First-principles data

With DFT (PBEsol), we obtain for hexagonal TaCu5 (P-62m) a calculated band gap E_g of 0.0 eV.